DFT results

[HSE06] HfSiO4 (space group I41/amd), V_O–Al_Si pair, charge 0, spin 1/2, about Cs symmetry, nucleus: O with 1 Al at 1.72 Å and 2 Hf at 2.11 to 2.13 Å, 1.72 Å from the atom with the most spin: ¹⁷O HFC principal value Aii (lowest in magnitude) = -26.8 MHz, intermediate-magnitude principal value of the ¹⁷O hyperfine tensor = -27.2 MHz, ¹⁷O principal hyperfine coupling constant (largest in magnitude) = -51.7 MHz, core correction A1c to the ¹⁷O Fermi-contact hyperfine coupling = 5.80 MHz
[r2SCAN+rVV10] short-circuited TiN(111)/Hf0.5Zr0.5O2(001)/TiN(111) capacitor with a polar Pca2_1 film and Ti-terminated electrodes, 8 cation planes thick, ordered alloy, rock-salt TiN strained to fit the film, abrupt single-domain model, polarization counted from cubic fluorite, with 1/6 O removed for each outermost cation at its top interface, at the top electrode (remark: this method missed its lab check; a band edge is near the Fermi level in r2SCAN+rVV10, so carriers may spill into the film; includes any change in the interface's bonding): eff. screening length = 0.055 Å
[HSE06-D3(BJ)//r2SCAN+rVV10] otherwise H-covered Si(110), reaction SiH2Cl2(g) → SiH2Cl* + Cl* (dissociative adsorption) at two top atoms that face each other across a trough (bare Si and bare Si), 1.25 nm² cell (remark: r2SCAN+rVV10 missed its lab check on barriers; a lower path may exist): forward reaction barrier from the adsorbed state = 0.35 eV, apparent barrier referenced to separated reactants = -0.09 eV, activation energy for the back reaction = 2.46 eV, energetic span δE, max(Ej − Ei) with state j after state i = 0.35 eV
[PBEsol on HSE06 geometries] β-Ga2O3, Au_Ga center, charge -1, spin 1/2, on the Ga site with 6 O at a mean 2.00 Å, about C1 symmetry, nucleus: O with 3 Ga at 1.85 to 2.05 Å and 1 Au at 2.25 Å, 2.25 Å from the atom with the most spin: ¹⁷O A_iso = -62.1 MHz, ¹⁷O anisotropic hfi parameter (A∥ − a)/2 = -15.7 MHz, CQ(¹⁷O) = -2.45 MHz, spin density integrated over the atom's Voronoi cell = 0.101 electrons
[PBEsol on r2SCAN+rVV10 geometries] a free-standing (112) film of 8 cation layers cut from tetragonal (P42/nmc) HfO2, indexed on a 3.6 × 3.6 × 5.2 Å cell, with 4 H2O taken up on each face per 36 Å² cell (remark: not checked against measurements; it may have no barrier to the lower form; only metastable): energy with respect to the bulk monoclinic (P21/c) phase and isolated H2O at 0 K = -58.1 meV per cation
[r2SCAN] amorphous indium gallium zinc oxide with an atomic ratio of In:Ga:Zn = 2:3:1, O atom (bonded to 1 In, 2 Ga and 1 Zn; 3.92 Å from the defect) at an O vacancy with one H 6.0 Å away (charge -1; as H on metal; the missing O was bonded to 1 In and 2 Ga; the metals nearest to the vacant site are In at 2.0 Å, Zn at 2.3 Å, Ga at 2.5 Å, Ga at 3.0 Å and In at 3.1 Å) (remark: such values missed their lab check; a learned potential made the glass; it may ionize in a larger cell; metals trap two of the electrons, and in HSE06 such forms are almost never as stable as charge +1): electric quadrupole coupling constant C_Q of the O-17 nucleus = -3.08 MHz, electric field gradient asymmetry parameter = 0.51
[HISS] near-interface O dangling bond backed by a single Si, SiO2 on Si0.5Ge0.5(001) strained to Si, 5.3 Å into the amorphous SiO2 from interface 1, total charge 0, reaction: O-H + H′2 → O-H′ + HH′ (remark: one path at one site in one model; the products have a lower arrangement; the same calculation in HSE06 missed its lab check): barrier height for the reverse reaction = 3.10 eV
[PBEsol] Q³ α-cristobalite SiO2(101) surface (4.9 SiOH nm⁻²), band of the symmetric C-H stretch of CH3 bonded to N (2 modes per cell) at the reacting site after the step O-HfCl3* + Me2NNH2 → O-HfCl2(NHNMe2)* + HCl (earlier: HfCl4 binds at O-H and loses Cl as HCl), 1.6 nm² per periodic cell (remark: the product may have lower forms): mean internuclear distance r of the bonds taking part in the stretch = 1.107 Å
[r2SCAN on r2SCAN+rVV10 geometries] bare Pt(111), surface Pt atom (bonded to 9 Pt, and to Cl of the adsorbate; level with the adsorbate-free surface's top heavy atom; one of 3 alike) beside the adsorbed product of the step SiCl4 → SiCl3* + Cl*, coverage 0.94 per nm² (remark: the program warned about the relaxation's electronic state; the product may have lower forms): initial-state Bader charge of Pt (no core hole) = 0.05 e, Pt Bader charge (core-hole state, incl. hole charge) = 0.09 e
[ωB97X-D3(BJ)] transition state for conversion of MoF5 and H2O2 into Mo(OOH)F4 and HF by homogeneous vapor-phase protonolysis, doublet pathway: d(H–F) of the forming bond = 1.12 Å, Mayer bond order of the developing hydrogen–fluorine bond = 0.53
[r2SCAN+rVV10] Zr at the coincidence interface between Mo(110) and bilayer graphene, one solute atom in 1.12 nm², cells matched 16:22 at the surfaces, in-plane twist 6.2°, graphene strains -0.1% and -2.6% (remark: not checked against measurements; an idealized interface, with no sites tried inside the graphene): free-surface segregation energy from a substitutional site in bulk Mo (negative if bound) (solute on the graphene fracture surface) = 4.27 eV
[r2SCAN on PBEsol geometries] W (space group Im-3m), random substitution of tungsten by magnesium, defect-to-lattice-site ratio 12.0:100: estimated relative weight of W states in the Fermi-level PDOS = 99 %, estimated relative weight of Mg states in the Fermi-level PDOS = 1 %